Computed values

| crystal | symmetry | system | functional | largest on-site spin moment [μ_B] |
|---|---|---|---|---|
| AgCrSeTe (11-20) surface | R3m | 4.3 Å thin film | DFT (PBEsol) | 3.137 |